Calculated properties

LAK on r2SCAN geometries predicts that an O atom (bonded to 3 In and 1 Zn; 2.60 Å from the defect) at an O vacancy holding two H (charge +2; as one H on metal and a hydroxyl; the missing O was bonded to 4 In; nearest metals In at 1.9 Å, In at 2.2 Å, In at 2.3 Å, In at 2.3 Å and Zn at 3.5 Å) in indium zinc oxide (amorphous, 1 In per 1 Zn) (remark: such values missed their lab check; a learned potential made the glass; the sign means little, as η is near 1) has a C_Q(¹⁷O) of 2.55 MHz.

r2SCAN+rVV10 predicts that one Ne atom in Si36N22C28H54 model of a-SiCN:H at 39 at% H (at one cell's bottleneck, in a ring of 13 Si, 10 C and 3 N atoms, centred 2 Å from the nearest atom of the undisturbed glass, closest contact Ne to H 2.12 Å, at the transition state) (remark: the glass is a bond-switching model) has a highest harmonic frequency of the guest (host atoms fixed) of 200 cm^-1 and a 2nd highest guest harmonic frequency in the frozen-host approximation of 130 cm^-1.

ωB97M-V//PBE0-D3(BJ) gives the gas-phase reaction CH3N(CH3)CHCHN(CH3)CH3 → CH3N(CH3)CHCHNCH3 + CH3 a 298 K enthalpy of reaction of 243.6 kJ/mol.

ωB97M-V//ωB97X-D3(BJ) predicts that gaseous GeF4(NCMe) (name: (acetonitrile)tetrafluorogermanium) has a ΔE for relaxation of the cation from the neutral geometry to a weakly bound fragment complex of -1.47 eV.